Li-Pa-Pd compound LiPaPd6 [P4/mmm] by r2SCAN => volume 16 Å³/atom
Cr-Re compound Cr8Re [I4/mmm] by r2SCAN => ratio of the second-greatest to the greatest of the three principal plasma energies 0.42, share of sunlight that a flat surface absorbs 46 %, transmittance of daylight through a film 10 nm thick 11 %, plasmonic quality −ε1/ε2 at 250 nm 0.90, reflectance at 250 nm 69 %, contrast of the reflectance between polarisations at 250 nm 0 points
As2Hf2O9 [C2/m], temperature: 300, mass of: Hf, mass: 47.9 by Boltzmann equation in the hybrid HSE06, with Hf's mass set to 47.9 => share of the lattice thermal conductivity that is tunnelling between modes at 300 K by the Boltzmann equation in HSE06, with one element's mass changed 10.63 %, share of the heat-carrying phonons' scattering that is by four-phonon collisions at 300 K by the Boltzmann equation in HSE06, with one element's mass changed 17.2 %, free path beyond which half of the heat is carried at 300 K by the Boltzmann equation in HSE06, with one element's mass changed 37.7 nm, lattice thermal conductivity along a at 300 K by the Boltzmann equation in HSE06, with one element's mass changed 4.34 W/(m K), lattice thermal conductivity along b at 300 K by the Boltzmann equation in HSE06, with one element's mass changed 7.92 W/(m K), lattice thermal conductivity along c at 300 K by the Boltzmann equation in HSE06, with one element's mass changed 3.79 W/(m K)
Fe4CoB2P [I4/mcm] by r2SCAN => volume 9 Å³/atom
fluorite O2Th by HSE06, on the structure from r²SCAN+rVV10, of the electrons alone, at long wavelengths => birefringence in HSE06 0.000, refractive index in HSE06 2.067; vs measured: refractive index = 2.17 (at 589 nm)
Ti4TaC4 (titanium tantalum carbide) [I4/m] by Eliashberg theory (on r²SCAN's linear response, with PBEsol's spin-orbit correction) => coherence length without defects in r2SCAN, with any correction for spin-orbit coupling 239 nm, product of λ and the phonons' mean square energy in r2SCAN, with any correction for spin-orbit coupling 1121 meV², logarithmic mean energy of the phonons that couple in r2SCAN, with any correction for spin-orbit coupling 32.6 meV
Ba4Nb2O9 [P-6] by r2SCAN => energy of formation -3.1 eV/atom
Ti-Pt-Zn compound Ti3Pt2Zn [P-3m1] by r2SCAN => density 10.59 g/cm³, energy above competing phases 20 meV/atom, cohesive energy 5.26 eV/atom, states at Fermi level 0.55 per eV per atom
Ba8Mn8O21 (barium manganese oxide) [Pm] by derived from displacements and Berry phases for the dielectric response (r²SCAN+U) => lowest polar vibration 59 cm⁻¹
LuInO3 (lutetium indium oxide) [R-3] by Boltzmann equation in the hybrid HSE06 => share of the lattice thermal conductivity that is tunnelling between modes at 300 K by the Boltzmann equation in HSE06 2.63 %, ratio of the best direction's lattice thermal conductivity to the worst's at 300 K by the Boltzmann equation in HSE06 1.01, lattice thermal conductivity in HSE06 at 300 K in the worst direction 11.0 W/(m K), mean width of the phonons, as a share of their frequency, at 300 K by the Boltzmann equation in HSE06 2.06 %, mean lattice thermal conductivity at 300 K by the Boltzmann equation in HSE06 11.06 W/(m K)
CsCd4As3 (cesium cadmium arsenide) [P4/mmm] by r2SCAN => shear modulus 16 GPa, Young's modulus 41 GPa
B2CaO6Sr2 [C2/m] by r2SCAN => net moment 0.0 μB/atom
CaSn4Te5 [I4/mmm] by HSE06 => energy of formation -0.6 eV/atom
Ca-Au-Bi compound Ca2Au10Bi3 [R3m] by r²SCAN+rVV10 => density 14.13 g/cm³, energy above competing phases 10 meV/atom, cohesive energy 3.68 eV/atom, states at Fermi level 0.32 per eV per atom
Mg2CdZn2Se5 (magnesium cadmium zinc selenide) [Imm2], temperature: 300, mass of: Cd, mass: 65.4 by Boltzmann equation in r²SCAN+rVV10, with Cd's mass set to 65.4 => share of the lattice thermal conductivity that is tunnelling between modes at 300 K by the Boltzmann equation in r2SCAN, with one element's mass changed 1.91 %, share of the heat-carrying phonons' scattering that is by four-phonon collisions at 300 K by the Boltzmann equation in r2SCAN, with one element's mass changed 15.9 %, free path beyond which half of the heat is carried at 300 K by the Boltzmann equation in r2SCAN, with one element's mass changed 114.6 nm, lattice thermal conductivity along a at 300 K by the Boltzmann equation in r2SCAN, with one element's mass changed 9.83 W/(m K), lattice thermal conductivity along b at 300 K by the Boltzmann equation in r2SCAN, with one element's mass changed 6.66 W/(m K), lattice thermal conductivity along c at 300 K by the Boltzmann equation in r2SCAN, with one element's mass changed 8.32 W/(m K)
L12 MnNi3(110) surface [Pm-3m] by r2SCAN => surface energy 2.5 J/m2
Cd-Bi compound CdBi2 [P-3m1] by r²SCAN+rVV10 => volume 31 Å³/atom
AuSSb [Pca21] by r²SCAN's bands fitted to HSE06's (with spin-orbit coupling) => band gap of the bands used, in HSE06 with spin-orbit coupling 0.90 eV
Sc4GeTe3 [P2/c] by r2SCAN => net moment 0.0 μB/atom
LaOSbZn [P4/nmm] by r²SCAN+rVV10 => density 6.73 g/cm³, energy above competing phases -76 meV/atom, cohesive energy 4.85 eV/atom
La-Ni compound La7Ni3 [P63mc] by PBEsol => density 7.12 g/cm³, energy above competing phases -12 meV/atom, states at Fermi level 1.04 per eV per atom
Sc4SbS3 [R-3m] by r²SCAN+rVV10 => net moment 0.0 μB/atom
Bi2WO6 [Pca21] by r²SCANh => electronic permittivity 5.37, lowest optical vibration at Γ 36 cm⁻¹, highest vibration at Γ, with the longitudinal shift 1007 cm⁻¹
AsBa2Cl(102) surface [I41/amd] by r2SCAN => surface energy 0.5 J/m2
monoclinic Cu2S3Si by AMSET without the carriers' screening of phonons (r²SCAN's bands fitted to HSE06's, with spin-orbit coupling) => mobility of electrons at 600 K by AMSET 37 cm²/(V s), peak power factor with electrons at 600 K by AMSET 10.9 μW/(cm K²), Seebeck coefficient with 10¹⁹ electrons per cm³ at 600 K by AMSET -359 μV/K, peak figure of merit with electrons at 600 K for an assumed lattice 0.43, mobility of electrons at 600 K by AMSET along the second-best axis 33 cm²/(V s), rate at which polar phonons scatter electrons in the pure crystal at 600 K 50.2 per ps
Pd-Al compound PdAl [P213] by r2SCAN => root-mean-square Fermi velocity 6.19 10⁵ m/s, plasma frequency along a 4.18 eV, plasma frequency along b 4.18 eV, plasma frequency along c 4.18 eV
Hf3GeO8 [I-42m] by r2SCAN => energy of formation -3.3 eV/atom
HfZrTi2P2 (hafnium zirconium titanium phosphide) [I4mm] by r2SCAN => energy of formation -1.2 eV/atom
AlN2Ti3 MAX phase by r²SCAN+DMFT at 600 K => resistivity's change with a tenth of the assumed scattering rate 84 %
Fe5Al4Si [P4/mmm] by Meep, on r²SCAN => wire-grid extinction ratio at 365 nm 27.3 dB, wire-grid transmittance at 365 nm 65 %
CdZn3O4 (cadmium zinc oxide) [P3m1] by HSE06 => energy of formation -1.4 eV/atom
Ca2Al2O5 (calcium aluminum oxide) [Ima2] by GW (G0W0 from r²SCAN) => theoretical band gap 6.4 eV